First-principles data

TaNb2CN2 (Imm2) (+3% biaxial strain in the (001) plane, other dimensions held) was studied in MACE-MPA-0 (machine-learned potential), where its E_strain equals 39.55 meV/atom and its half-trace of the in-plane stress tensor (compression negative) equals 17.49 GPa. Mn2CaBaO6 (#225) was studied in GGA-PBE (remark: not the ground state), where its mass per unit volume equals 5.482 g/cc, its mean NN distance equals 2.096 Å, its unit-cell parameter a equals 7.744 Å and its mean bond length between the Mn site and its 6 nearest neighbours equals 1.936 Å.